Simulation summary

According to r²SCAN+D3(BJ)+SOC, Al4SbN3 [Cm] (remark: doubtful: it includes the strain energy of another functional's geometry) has a mixing energy relative to AlN and AlSb in the P63mc structure of 524.5 meV atom⁻¹.